With LDA, we obtain for VW3N4 [P-6m2, no. 187] (remark: doubtful: it includes the strain energy of another functional's geometry) a ΔEf of -0.82 eV/atom.

Calculations on Na2PdH2 [I4/mmm, no. 139] with PBE yield a ΔEf of -0.26 eV/atom.

Calculations on TiSiC2 [P-4m2] with PBE (remark: doubtful: it includes the strain energy of another functional's geometry) yield a ΔEf of -0.05 eV/atom.

With PBE, we obtain for Ir3Sn2S2 [R-3m] a ΔEf of -0.26 eV/atom.

With PBEsol, we obtain for NbMoRuC [P-6m2, no. 187] a ΔEf of -0.20 eV/atom.

Calculations on LiGaSb [P63/mmc, no. 194] with PBE (remark: doubtful: it includes the strain energy of another functional's geometry) yield a ΔEf of -0.25 eV/atom.

Calculations on B1 SiC with PBEsol yield a ΔEf of 0.38 eV/atom. Measurements on SiC (phase not stated) find a formation enthalpy of -0.33 eV/atom.

With LDA, we obtain for TiMoAlC [P63mc, no. 186] (remark: doubtful: it includes the strain energy of another functional's geometry) a ΔEf of -0.59 eV/atom.

Calculations on CuTiS2 [P-3m1] with r2SCAN yield a ΔEf of -1.07 eV/atom.

With PBEsol, we obtain for HfZr2NbN4 [I-4m2] a ΔEf of -1.73 eV/atom.

With PBEsol, we obtain for InAl3N2As2 [P-4m2, no. 115] a ΔEf of -0.54 eV/atom.

With LDA, we obtain for YC6 [Pm-3m, no. 221] a ΔEf of 2.09 eV/atom.

Calculations on HfNbTiN3 [I4mm, no. 107] with r2SCAN+SOC (remark: doubtful: it includes the strain energy of another functional's geometry) yield a ΔEf of -1.66 eV/atom.

Calculations on ZrNbCN [I41md, no. 109] with PBE yield a ΔEf of -1.22 eV/atom.

With PBE, we obtain for TiMoSi [P3m1] a ΔEf of -0.06 eV/atom.

Calculations on K4Cl3F [Pm-3m, no. 221] with LDA yield a ΔEf of -2.29 eV/atom.

Calculations on Cs3RbBr4 [Pm-3m, no. 221] with LDA yield a ΔEf of -2.21 eV/atom.

Calculations on InAlP2 [P3m1, no. 156] with PET-OMAD-S (machine-learned potential) yield a ΔEf of -0.36 eV/atom.

With PBE, we obtain for Li4H3Cl [Pm-3m] a ΔEf of -0.66 eV/atom.

With PBEsol, we obtain for LiGaGe [F-43m, no. 216] a ΔEf of -0.29 eV/atom.

With PET-MAD-S 1.6 (machine-learned potential), we obtain for NiAs-type VP [P63/mmc, no. 194] a ΔEf of -0.90 eV/atom. Experiment gives it a formation enthalpy of -1.322 eV/atom (298 K).

With PET-OMAD-S (machine-learned potential), we obtain for HgZnSe2 [R3m, no. 160] a ΔEf of -0.41 eV/atom.

With SevenNet-0+D3(BJ) (machine-learned potential), we obtain for CdCS3 [R-3c] a ΔEf of -0.10 eV/atom.

Calculations on Al3PAsSb [Imm2, no. 44] with TPSS (remark: doubtful: it includes the strain energy of another functional's geometry) yield a ΔEf of -0.37 eV/atom.